When a pair made of hydrogen in an interstitial position and aluminum incorporated on the scandium sublattice in cubic Sc2O3 in Ia-3, no. 206 (charge +1, C1 symmetry) is calculated with HSE06 at r2SCAN's lattice, the hydrogen–oxygen bond distance in the defect center is 0.986 Å, the H···A distance (A = nearest acceptor faced by the defect H, here O) is 1.751 Å and the ⟨d(Al–O)⟩ over 2 O neighbors of the defect Al is 1.915 Å.
When a pair made of hydrogen in an interstitial position and lanthanum incorporated on the hafnium sublattice in polar orthorhombic HfO2 in Pca21, no. 29 (charge 0, C1 symmetry) is calculated with DFT-r2SCAN, the hydrogen–oxygen bond distance in the defect center is 0.972 Å, the H···A distance (A = nearest acceptor faced by the defect H, here O) is 1.913 Å and the total spin moment m_spin is 0 μB.